Simulation summary

Crystal	Space group	System	Theory	Remark	Calculated band gap [eV]	experimental value
MoFeCa₂O₆	I4/m	lattice parameters set to Sr₂FeMoO₆ values	HSE06	doubtful	0.0	-
In2O3	Cmcm	-	HSE06	-	1.9	In2O3 (cubic, Ia-3): band gap = 2.8 eV
YTiZr6Cu4	I4mm	-	HSE06	-	0.0	-
yttrium disulfide	P2₁/c	-	r2SCAN	-	0.7	-
AsPTe₂S₄	P1	-	HSE06	-	1.5	-
Rh₃IrCaSr	R3m	ε_biax = +1% in the (112̄0) plane	r2SCAN	-	0.0	-
IrAgCuBr₆	R3	ε_biax = -2.4% in the (0001) plane	optPBE-vdW	-	0.0	-
Pt4Au2InGa	P4/mmm	-	LDA	-	0.0	-
C₈H₆CrSe₄	P1̄	-	GW (G₀W₀@r2SCAN)	-	2.8	-
WVS₃Se	R3m	-	rev-vdW-DF2	-	0.0	-
Co7AgCuSn3	Imm2	-	HISS	-	0.0	-
ZnAu₂SiS₂Te₂	C2	-	HSE12s	-	2.0	-
Cu₈U₃ScSi₈	I4mm	ε_biax = +3% in the (001) plane	HSE06	-	0.0	-
AuZr₃	P4/mmm	-	LDA	-	0.0	AuZr3 (Pm-3n): band gap = 0 eV (a metal, no gap)
VTlF₈	Amm2	-	M06-SX	-	3.8	-
WMo2S2Se4	Cm	-2.4% biaxial strain in the (001) plane	GFN1-xTB (tight binding)	doubtful: it relaxed to a cell whose proportions differ from the given one's by over 8%	1.2	-